First-principles data

Task: estimate the r2SCAN result for MgCaZn3Te5 (space group #44).
Answer: hole mass (harmonic mean over directions) 0.754 m_e